Task: estimate the HSE06 result for a Ga dopant on an Al site in MgZrIrAl in F-43m (25% Ga).
Answer: lattice constant a 6.401 Å, mean distance from the doped site to its 8 nearest neighbours 2.779 Å and change in volume per atom -0.117 %

Task: estimate the r2SCAN result for a neutral La monovacancy in La2ZrRh4Sb3 in P-4m2 (30-atom cell).
Answer: mean outward shift of the defect site's first shell of neighbours -0.011 Å and largest shift of a host atom 0.115 Å

Task: estimate the PET-OMat-S (machine-learned potential) result for Mn4Co3Ni in I4/mmm (remark: without LO-TO splitting).
Answer: top optical phonon 280 cm-1

Q: What does PBEsol give for TaMnRh6 in P4/mmm?
A: The density of states within about 0.4 eV of the Fermi level is 0.936 states/eV per atom, the spin polarisation near the Fermi level is 25.24 % and the largest spin moment on one atom is 3.094 μB.

Task: estimate the PBEsol result for the (100) surface of GaAlN2 in Pca21 (13.6 Å film).
Answer: ionization energy 5.74 eV

Task: estimate the PBEsol result for a neutral Ca monovacancy in SrCaZn2Si2 in P-3m1 (24-atom cell, from the pure elements).
Answer: defect formation energy 3.43 eV

Q: What does r2SCAN give for a neutral interstitial H atom in MgLaRu in P31m (27-atom cell)?
A: The largest shift of a host atom is 0.361 Å.

Task: estimate the r2SCAN result for a neutral Hg vacancy (site 2 of 2) in MgCdHgS3 in Cm (24-atom cell).
Answer: mean outward shift of the defect site's first shell of neighbours 0.009 Å and largest shift of a host atom 0.267 Å